{"compound": "diamond cubic Si", "system": "Os interstitial (Os(i)), defect charge +1, total spin 1/2, point symmetry close to D2d", "method": "HSE06", "remark": "sensitive to the k-mesh", "net spin magnetization summed over all Os sites [electrons]": 0.46, "net spin magnetization summed over all Si sites [electrons]": 0.54}